DFT results

According to RPBE, N on the C site (N_C) in α-titanium aluminum carbide 312 (site fraction 1/16) (remark: doubtful: it includes the strain energy of another functional's geometry) has a substitution energy of -1.98 eV.

At the SevenNet-l3i5+D3(BJ) (machine-learned potential) level, P on the Se site (P_Se) in InGa3SeS3 in P3m1, trigonal (site fraction 1/4) shows a substitution energy of 1.44 eV.

According to DFT-PBE, Sb on the Ti site (Sb_Ti) in Zr2TiSiO8 in I-4m2, tetragonal (site fraction 1/4) (remark: doubtful) has a substitution energy of 7.30 eV.

At the DFT-PBEsol level, Hg on the Al site (Hg_Al) in InAlN2 in I-42d, tetragonal (site fraction 1/10) shows a substitution energy of 6.73 eV.

At the MACE-MPA-0 (machine-learned potential) level, Cu on the Zn site (Cu_Zn) in Mg4ZnO5 in R-3m, rhombohedral (site fraction 1/4) shows a substitution energy of 1.86 eV.

According to PET-OMat-S (machine-learned potential), Sb on the S site (Sb_S) in Ga4TeSSe2 in P3m1, trigonal (site fraction 1/4) (remark: doubtful: it includes the strain energy of another functional's geometry) has a substitution energy of 1.51 eV.

At the SevenNet-l3i5 (machine-learned potential) level, Bi on the Ge site (Bi_Ge) (next to 4 Si) in SnSi2Ge3 in P3m1, trigonal (site fraction 1/12) shows a substitution energy of 1.08 eV.

According to DFT-PBE, Cd on the Bi site (Cd_Bi) (site 2 of 2) in Bi2VAsO8 in C2, monoclinic (site fraction 1/4) has a substitution energy of 2.00 eV.